Computed values

We ran r2SCAN+U+rVV10 shifted to the HSE06 gap on rhombohedral Ag2CdMnBr6 (R3) and found that its direct absorption onset at α = 1 μm⁻¹ is 3.49 eV, its theoretical blueshift of the absorption onset from the bandgap is 0.70 eV, its direct absorption onset at α = 10 μm⁻¹ is 4.06 eV, its direct-transition absorption coefficient α(589 nm) is 0.00 per μm and its ideal solar conversion efficiency of a 0.5 micron thick PV cell without phonon-assisted absorption is 1.7 %.

We ran r2SCAN shifted to the HSE06 gap on trigonal LiSrLaF6 (P3) and found that its direct absorption onset at α = 1 μm⁻¹ is 9.74 eV, its theoretical blueshift of the absorption onset from the bandgap is 0.01 eV, its direct absorption onset at α = 10 μm⁻¹ is 9.85 eV, its direct-transition absorption coefficient α(589 nm) is 0.00 per μm and its ideal solar conversion efficiency of a 0.5 micron thick PV cell without phonon-assisted absorption is 0.0 %.

When monoclinic Bi2ZnO4 (C2/m) is calculated with r2SCAN shifted to the HSE06 gap, the direct absorption onset at α = 1 μm⁻¹ is 4.01 eV, the theoretical blueshift of the absorption onset from the bandgap is 1.01 eV, the direct absorption onset at α = 10 μm⁻¹ is 4.42 eV, the direct-transition absorption coefficient α(589 nm) is 0.00 per μm and the ideal solar conversion efficiency of a 0.5 micron thick PV cell without phonon-assisted absorption is 0.3 %.

When trigonal CaPdF6 (P-31c) is calculated with r2SCAN shifted to the HSE06 gap, the direct absorption onset at α = 1 μm⁻¹ is 4.64 eV, the theoretical blueshift of the absorption onset from the bandgap is 0.24 eV, the direct absorption onset at α = 10 μm⁻¹ is 6.04 eV, the direct-transition absorption coefficient α(589 nm) is 0.00 per μm and the ideal solar conversion efficiency of a 0.5 micron thick PV cell without phonon-assisted absorption is 0.0 %.

When CaZnGe2O6 (C2/c) is calculated with r2SCAN shifted to the HSE06 gap, the direct absorption onset at α = 1 μm⁻¹ is 4.93 eV, the theoretical blueshift of the absorption onset from the bandgap is 0.04 eV, the direct absorption onset at α = 10 μm⁻¹ is 5.90 eV, the direct-transition absorption coefficient α(589 nm) is 0.00 per μm and the ideal solar conversion efficiency of a 0.5 micron thick PV cell without phonon-assisted absorption is 0.0 %.

We ran r2SCAN+rVV10 shifted to the HSE06 gap on hexagonal LiBrO4·3H2O (P6_3mc) and found that its direct absorption onset at α = 1 μm⁻¹ is 6.13 eV, its theoretical blueshift of the absorption onset from the bandgap is 0.54 eV, its direct absorption onset at α = 10 μm⁻¹ is 7.10 eV, its direct-transition absorption coefficient α(589 nm) is 0.00 per μm and its ideal solar conversion efficiency of a 0.5 micron thick PV cell without phonon-assisted absorption is 0.0 %.

When Al4GeO8 (C2/m) is calculated with r2SCAN shifted to the HSE06 gap, the direct absorption onset at α = 1 μm⁻¹ is 6.60 eV, the theoretical blueshift of the absorption onset from the bandgap is 0.64 eV, the direct absorption onset at α = 10 μm⁻¹ is 7.27 eV, the direct-transition absorption coefficient α(589 nm) is 0.00 per μm and the ideal solar conversion efficiency of a 0.5 micron thick PV cell without phonon-assisted absorption is 0.0 %.

When trigonal K2HfSb2O6 (P-3m1) is calculated with r2SCAN+rVV10 shifted to the HSE06 gap, the direct absorption onset at α = 1 μm⁻¹ is 4.58 eV, the theoretical blueshift of the absorption onset from the bandgap is 0.61 eV, the direct absorption onset at α = 10 μm⁻¹ is 4.63 eV, the direct-transition absorption coefficient α(589 nm) is 0.00 per μm and the ideal solar conversion efficiency of a 0.5 micron thick PV cell without phonon-assisted absorption is 0.0 %.

When Ba5SiO4Br6 (C2/c) is calculated with r2SCAN+rVV10 shifted to the HSE06 gap, the direct absorption onset at α = 1 μm⁻¹ is 6.03 eV, the theoretical blueshift of the absorption onset from the bandgap is 0.24 eV, the direct absorption onset at α = 10 μm⁻¹ is 6.44 eV, the direct-transition absorption coefficient α(589 nm) is 0.00 per μm and the ideal solar conversion efficiency of a 0.5 micron thick PV cell without phonon-assisted absorption is 0.0 %.

When C8H7KO2S (P21/c) is calculated with r2SCAN+rVV10 shifted to the HSE06 gap, the direct absorption onset at α = 1 μm⁻¹ is 4.34 eV, the theoretical blueshift of the absorption onset from the bandgap is 0.03 eV, the direct absorption onset at α = 10 μm⁻¹ is 4.49 eV, the direct-transition absorption coefficient α(589 nm) is 0.00 per μm and the ideal solar conversion efficiency of a 0.5 micron thick PV cell without phonon-assisted absorption is 0.0 %.

We ran r2SCAN shifted to the HSE06 gap on Li2Mg2(SO4)3 (Pbcn) and found that its direct absorption onset at α = 1 μm⁻¹ is 9.09 eV, its theoretical blueshift of the absorption onset from the bandgap is 1.33 eV, its direct absorption onset at α = 10 μm⁻¹ is 10.01 eV, its direct-transition absorption coefficient α(589 nm) is 0.00 per μm and its ideal solar conversion efficiency of a 0.5 micron thick PV cell without phonon-assisted absorption is 0.0 %.

When monoclinic Cs4NpBr7 (C2/m) is calculated with r2SCAN+rVV10 shifted to the HSE06 gap, the direct absorption onset at α = 1 μm⁻¹ is 3.75 eV, the theoretical blueshift of the absorption onset from the bandgap is 0.26 eV, the direct absorption onset at α = 10 μm⁻¹ is 4.99 eV, the direct-transition absorption coefficient α(589 nm) is 0.00 per μm and the ideal solar conversion efficiency of a 0.5 micron thick PV cell without phonon-assisted absorption is 0.4 %.

We ran r2SCAN shifted to the HSE06 gap on monoclinic NaBi(SeO4)2 (C2/m) and found that its direct absorption onset at α = 1 μm⁻¹ is 4.95 eV, its theoretical blueshift of the absorption onset from the bandgap is 0.32 eV, its direct absorption onset at α = 10 μm⁻¹ is 5.24 eV, its direct-transition absorption coefficient α(589 nm) is 0.00 per μm and its ideal solar conversion efficiency of a 0.5 micron thick PV cell without phonon-assisted absorption is 0.0 %.

We ran r2SCAN shifted to the HSE06 gap on rhombohedral Cs2CeNp3O12 (R-3m) and found that its direct absorption onset at α = 1 μm⁻¹ is 4.34 eV, its theoretical blueshift of the absorption onset from the bandgap is 0.98 eV, its direct absorption onset at α = 10 μm⁻¹ is 4.43 eV, its direct-transition absorption coefficient α(589 nm) is 0.00 per μm and its ideal solar conversion efficiency of a 0.5 micron thick PV cell without phonon-assisted absorption is 0.3 %.

When gamma-stannous fluoride (P4_12_12) is calculated with r2SCAN shifted to the HSE06 gap, the direct absorption onset at α = 1 μm⁻¹ is 4.91 eV, the theoretical blueshift of the absorption onset from the bandgap is 0.71 eV, the direct absorption onset at α = 10 μm⁻¹ is 4.94 eV, the direct-transition absorption coefficient α(589 nm) is 0.00 per μm and the ideal solar conversion efficiency of a 0.5 micron thick PV cell without phonon-assisted absorption is 0.0 %.

We ran r2SCAN+rVV10 shifted to the HSE06 gap on C10H12BrNO3S (P21) and found that its direct absorption onset at α = 1 μm⁻¹ is 4.66 eV, its theoretical blueshift of the absorption onset from the bandgap is 0.06 eV, its direct absorption onset at α = 10 μm⁻¹ is 4.76 eV, its direct-transition absorption coefficient α(589 nm) is 0.00 per μm and its ideal solar conversion efficiency of a 0.5 micron thick PV cell without phonon-assisted absorption is 0.0 %.

We ran r2SCAN shifted to the HSE06 gap on monoclinic K3Pu(BO3)2 (C2/m) and found that its direct absorption onset at α = 1 μm⁻¹ is 3.26 eV, its theoretical blueshift of the absorption onset from the bandgap is 0.28 eV, its direct absorption onset at α = 10 μm⁻¹ is 5.42 eV, its direct-transition absorption coefficient α(589 nm) is 0.00 per μm and its ideal solar conversion efficiency of a 0.5 micron thick PV cell without phonon-assisted absorption is 2.6 %.

When hexagonal CdThMo3O12 (P6_3/m) is calculated with r2SCAN shifted to the HSE06 gap, the direct absorption onset at α = 1 μm⁻¹ is 5.27 eV, the theoretical blueshift of the absorption onset from the bandgap is 0.06 eV, the direct absorption onset at α = 10 μm⁻¹ is 5.51 eV, the direct-transition absorption coefficient α(589 nm) is 0.00 per μm and the ideal solar conversion efficiency of a 0.5 micron thick PV cell without phonon-assisted absorption is 0.0 %.

We ran r2SCAN+rVV10 shifted to the HSE06 gap on C8H8Br4 (P21/c) and found that its direct absorption onset at α = 1 μm⁻¹ is 4.57 eV, its theoretical blueshift of the absorption onset from the bandgap is 0.16 eV, its direct absorption onset at α = 10 μm⁻¹ is 5.09 eV, its direct-transition absorption coefficient α(589 nm) is 0.00 per μm and its ideal solar conversion efficiency of a 0.5 micron thick PV cell without phonon-assisted absorption is 0.0 %.

We ran r2SCAN+rVV10 shifted to the HSE06 gap on LaNpO2I2 (P4mm) and found that its direct absorption onset at α = 1 μm⁻¹ is 3.28 eV, its theoretical blueshift of the absorption onset from the bandgap is 0.23 eV, its direct absorption onset at α = 10 μm⁻¹ is 3.96 eV, its direct-transition absorption coefficient α(589 nm) is 0.00 per μm and its ideal solar conversion efficiency of a 0.5 micron thick PV cell without phonon-assisted absorption is 2.1 %.

When orthorhombic KTl2I3 (Immm) is calculated with r2SCAN shifted to the HSE06 gap+SOC, the direct absorption onset at α = 1 μm⁻¹ is 2.86 eV, the theoretical blueshift of the absorption onset from the bandgap is 0.00 eV, the direct absorption onset at α = 10 μm⁻¹ is 3.16 eV, the direct-transition absorption coefficient α(589 nm) is 0.00 per μm and the ideal solar conversion efficiency of a 0.5 micron thick PV cell without phonon-assisted absorption is 6.1 %.

We ran r2SCAN+rVV10 shifted to the HSE06 gap on triclinic C14H28Al4B2Br14N4 (P-1) and found that its direct absorption onset at α = 1 μm⁻¹ is 3.64 eV, its theoretical blueshift of the absorption onset from the bandgap is 0.02 eV, its direct absorption onset at α = 10 μm⁻¹ is 3.64 eV, its direct-transition absorption coefficient α(589 nm) is 0.00 per μm and its ideal solar conversion efficiency of a 0.5 micron thick PV cell without phonon-assisted absorption is 0.5 %.

When tetragonal SrAg2S2 (I4_1/amd) is calculated with r2SCAN shifted to the HSE06 gap, the direct absorption onset at α = 1 μm⁻¹ is 3.06 eV, the theoretical blueshift of the absorption onset from the bandgap is 0.03 eV, the direct absorption onset at α = 10 μm⁻¹ is 3.51 eV, the direct-transition absorption coefficient α(589 nm) is 0.00 per μm and the ideal solar conversion efficiency of a 0.5 micron thick PV cell without phonon-assisted absorption is 3.8 %.

When monoclinic K3LiSiO4 (P2_1/c) is calculated with r2SCAN shifted to the HSE06 gap, the direct absorption onset at α = 1 μm⁻¹ is 6.36 eV, the theoretical blueshift of the absorption onset from the bandgap is 0.83 eV, the direct absorption onset at α = 10 μm⁻¹ is 6.96 eV, the direct-transition absorption coefficient α(589 nm) is 0.00 per μm and the ideal solar conversion efficiency of a 0.5 micron thick PV cell without phonon-assisted absorption is 0.0 %.

We ran r2SCAN shifted to the HSE06 gap on beta-NaFeO2-type lithium thiogallate and found that its direct absorption onset at α = 1 μm⁻¹ is 4.31 eV, its theoretical blueshift of the absorption onset from the bandgap is 0.06 eV, its direct absorption onset at α = 10 μm⁻¹ is 4.72 eV, its direct-transition absorption coefficient α(589 nm) is 0.00 per μm and its ideal solar conversion efficiency of a 0.5 micron thick PV cell without phonon-assisted absorption is 0.0 %.

We ran r2SCAN shifted to the HSE06 gap on monoclinic K2HgTiO4 (C2) and found that its direct absorption onset at α = 1 μm⁻¹ is 4.66 eV, its theoretical blueshift of the absorption onset from the bandgap is 0.83 eV, its direct absorption onset at α = 10 μm⁻¹ is 4.88 eV, its direct-transition absorption coefficient α(589 nm) is 0.00 per μm and its ideal solar conversion efficiency of a 0.5 micron thick PV cell without phonon-assisted absorption is 0.0 %.

We ran r2SCAN shifted to the HSE06 gap on trigonal KInSiF6 (P312) and found that its direct absorption onset at α = 1 μm⁻¹ is 5.35 eV, its theoretical blueshift of the absorption onset from the bandgap is 0.05 eV, its direct absorption onset at α = 10 μm⁻¹ is 5.73 eV, its direct-transition absorption coefficient α(589 nm) is 0.00 per μm and its ideal solar conversion efficiency of a 0.5 micron thick PV cell without phonon-assisted absorption is 0.0 %.

We ran r2SCAN shifted to the HSE06 gap on WTe3O12 (P2) and found that its direct absorption onset at α = 1 μm⁻¹ is 4.01 eV, its theoretical blueshift of the absorption onset from the bandgap is 0.50 eV, its direct absorption onset at α = 10 μm⁻¹ is 4.67 eV, its direct-transition absorption coefficient α(589 nm) is 0.00 per μm and its ideal solar conversion efficiency of a 0.5 micron thick PV cell without phonon-assisted absorption is 0.2 %.

We ran r2SCAN+rVV10 shifted to the HSE06 gap on monoclinic C15H11ClO2 (P2_1) and found that its direct absorption onset at α = 1 μm⁻¹ is 4.95 eV, its theoretical blueshift of the absorption onset from the bandgap is 0.04 eV, its direct absorption onset at α = 10 μm⁻¹ is 5.13 eV, its direct-transition absorption coefficient α(589 nm) is 0.00 per μm and its ideal solar conversion efficiency of a 0.5 micron thick PV cell without phonon-assisted absorption is 0.0 %.

When orthorhombic InHfF5 (Immm) is calculated with r2SCAN+rVV10 shifted to the HSE06 gap, the direct absorption onset at α = 1 μm⁻¹ is 5.41 eV, the theoretical blueshift of the absorption onset from the bandgap is 0.28 eV, the direct absorption onset at α = 10 μm⁻¹ is 5.48 eV, the direct-transition absorption coefficient α(589 nm) is 0.00 per μm and the ideal solar conversion efficiency of a 0.5 micron thick PV cell without phonon-assisted absorption is 0.0 %.

When monoclinic RbYb(SO4)2 (P2/c) is calculated with r2SCAN shifted to the HSE06 gap, the direct absorption onset at α = 1 μm⁻¹ is 4.34 eV, the theoretical blueshift of the absorption onset from the bandgap is 0.01 eV, the direct absorption onset at α = 10 μm⁻¹ is 4.57 eV, the direct-transition absorption coefficient α(589 nm) is 0.00 per μm and the ideal solar conversion efficiency of a 0.5 micron thick PV cell without phonon-assisted absorption is 0.0 %.

When triclinic C20H28Cu3N4O16 (P-1) is calculated with r2SCAN+rVV10 shifted to the HSE06 gap, the direct absorption onset at α = 1 μm⁻¹ is 4.02 eV, the theoretical blueshift of the absorption onset from the bandgap is 0.01 eV, the direct absorption onset at α = 10 μm⁻¹ is 4.49 eV, the direct-transition absorption coefficient α(589 nm) is 0.00 per μm and the ideal solar conversion efficiency of a 0.5 micron thick PV cell without phonon-assisted absorption is 0.0 %.